DFT results

At the DFT (PBEsol) level, Cu(100) with Mo in a quarter of its top layer (remark: the added element's arrangement is assumed) shows a surface d-band centre of Cu, referenced to the Fermi energy of -2.55 eV and a surface d-band centre of Mo, referenced to the Fermi energy of -0.34 eV.